DFT results

Formula & Symmetry & System & Theory & Remark & Result \\
\hline
anti-CdI2-type dititanium oxide & - & - & GGA-PBE & - & density of states within about 0.4 eV of the Fermi level 0.432 states/eV per atom \\
Hf3 N4 Zr1 & Cm & neutral C_i, 40-atom cell, chemical potentials of the pure elements & r²SCAN & doubtful: it includes the strain energy of another functional's geometry & formation energy 4.0 eV \\